First-principles data

r2SCAN+rVV10 predicts that an inhibitor layer of 1,3-dimethylimidazol-2-ylidene (bound by IMe → C5H7N2* + ½ H2) on clean Ru(0001) (1.57 nm² supercell, coverage of 0.6 molecules/nm²) has a work function φ of 4.12 eV.
rev-vdW-DF2 gives a layer of SiH adsorbed on the silicon-terminated (021) face of C49-TiSi2 (indexed with a < c < b) (slab cell with a surface area of 1.36 nm²) (remark: the surface itself rearranges) a Φ at 11.1 adsorbates per nm² of 4.58 eV and an average QTAIM (Bader) charge per adsorbate at 11.1 nm⁻² of -0.10 e.
rev-vdW-DF2 gives one Ni atom on free-standing monolayer 1H-TaS2 with one Ta vacancy (where it lands, in a periodic sheet of 47 atoms) a work function Φ from the vacuum level on the atom's side of 5.94 eV.
rev-vdW-DF2 predicts that the CH2CHCH2/NiSi(010) adlayer (Ni/Si-terminated substrate, axes b < a < c) (slab cell with a surface area of 1.16 nm²) has a Φ at 4.3 adsorbates per nm² of 3.78 eV, an average QTAIM (Bader) charge per adsorbate at 4.3 nm⁻² of -1.12 e, a Φ at 5.2 adsorbates per nm² of 3.86 eV, an average QTAIM (Bader) charge per adsorbate at 5.2 nm⁻² of -0.91 e, a Φ at 6.9 adsorbates per nm² of 3.98 eV and an average QTAIM (Bader) charge per adsorbate at 6.9 nm⁻² of -0.65 e.
rev-vdW-DF2//r2SCAN+rVV10 gives TiN(111), with a full layer of O in the places of the next N, after adsorbing 19.4 Cl per nm² (0.93 nm² slab cell) (remark: a rebuilt layer, which a real surface needn't reach) an E_vac − EF of 6.47 eV and a work function shift with respect to the unmodified surface of 0.66 eV.
RPBE on rescaled r2SCAN geometries predicts that a free-standing (001) slab, 0.99 nm thick, of Ru2Si (space group No. 62) (16-atomic-layer slab, Si-terminated on both sides, unrelaxed spacing of 0.24 Å to the subsurface Ru layer) (remark: this method missed its lab check on elements' work functions) has an electron work function of 4.39 eV.
DFT-r2SCAN predicts that a free-standing (101) slab, 0.75 nm thick, of CuAl2 (space group No. 140) (12 atomic layers, Al termination top and bottom, bulk-truncated d12(Al–Cu) = 0.34 Å, ordered H adatoms (4.3 nm⁻²) on the top face only) (remark: this method missed its lab check on elements' work functions) has a (Φ_top + Φ_bottom)/2 of 4.50 eV.
RPBE on rescaled r2SCAN geometries gives a free-standing (110) slab, 0.68 nm thick, of Ir (space group No. 225) (5 atomic layers thick, top surface covered by an ordered fluorine overlayer at 9.5 atoms nm⁻²) (remark: this method missed its lab check on elements' work functions) a (Φ_top + Φ_bottom)/2 of 6.08 eV.
r2SCAN+rVV10 gives one Rh atom on free-standing graphene with a hexavacancy (one ring removed) (adsorbed state, 66-atom supercell of the sheet) a work function Φ from the vacuum level on the atom's side of 4.89 eV.
rev-vdW-DF2//r2SCAN+rVV10 predicts that copper (110) surface, bare before adsorption, with 11.2 × 10¹⁴ O atoms/cm² adsorbed (0.72 nm² slab cell) (remark: a rebuilt layer, which a real surface needn't reach; r2SCAN+rVV10 missed its lab check on level shifts; r2SCAN+rVV10's magnetism here may be an artefact) has an E_vac − EF of 5.05 eV and a work function shift with respect to the unmodified surface of 0.32 eV.
RPBE on rescaled r2SCAN geometries predicts that a free-standing 0.76 nm thick (100) film of Rh (space group Fm-3m) (4 atomic layers, with 6.9 F atoms/nm² adsorbed in an ordered layer on the top face) (remark: this method missed its lab check on elements' work functions) has a (Φ_top + Φ_bottom)/2 of 5.60 eV.
PBEsol on rescaled r2SCAN geometries gives a free-standing 0.8 nm thick (0001) film of MoP (space group P-6m2) (5 atomic layers, both faces Mo-terminated, with 5.5 O atoms/nm² adsorbed in an ordered layer on the top face) (remark: this method missed its lab check on elements' work functions) a (Φ_top + Φ_bottom)/2 of 4.56 eV.